Calculated properties

HISS predicts that O interstitial near the amorphous Al₂O₃/amorphous InGa₃Zn₂O₈ interface (site in a-InGa₃Zn₂O₈ at 0.2 Å from interface no. 1, bound to 1 O in the +2 state and to 2 Ga plus 2 Zn in the -2 state) (remark: one site in one model; the defect moves or rebonds away from this site; its depth differs with its charge; the same calculation in HSE06 missed its lab check) has a Fermi level above the amorphous InGa₃Zn₂O₈ VBM at which charge states 0 and -2 have equal formation energy of 2.51 eV.